With DFT-HSE06, we obtain for a Ga dangling bond (backed by two As and one O) with added F near the interface of Al2O3 on Ga-terminated GaAs(001) (0.5 Å into the GaAs from interface 2, the lower cation-terminated (001) face of GaAs against Al2O3) (remark: one site in one model; shallow levels aren't counted; a lower structure may be missing) a thermodynamically stable charge state for all Fermi levels in the GaAs gap of 0.00 e.